Calculated properties

Formula, Symmetry, Theory, Result
ZnGa2S4, P-42m, "at 0 K, r2SCAN", largest clamped Pockels coefficient r 2.28 pm/V; largest clamped n³r over the permittivity along the field 3.38 pm/V; clamped n³r in the best direction 29.9 pm/V
Cd3ZnSe4, No. 215, "at 0 K, r2SCAN", largest clamped Pockels coefficient r 4.37 pm/V; clamped n³r over the permittivity along the field in the best direction 7.29 pm/V; largest clamped n³r 73.3 pm/V